Formula  Symmetry  Functional  Remark  Average volume per atom [Å³ per atom]
BaSr2Bi2  P-3m1  PBEsol  doubtful: two programs disagree under PBEsol  42
CaRu2Ga3  P6/mmm  OFR2  -  17